DFT results

Q: What does PBEsol give for the (11-20) surface of ordered AlAs0.5Sb0.5 in P3m1 (thickness t = 8.4 Å)?
A: The ionisation energy is 5.20 eV.

Q: What does r2SCAN+D3(BJ) give for a nanosheet of Sn3SSe5 in Cm (thickness 1 layer) (remark: doubtful)?
A: The ionisation energy is 6.30 eV.

Task: estimate the PBEsol result for the (11-20) surface of K4ZnP2 in R-3m (thickness t = 11.2 Å).
Answer: ionisation energy 2.75 eV

Task: estimate the PBE result for the (11-20) surface of trigonal LiNbO3 (thickness t = 10.3 Å).
Answer: ionisation energy 6.93 eV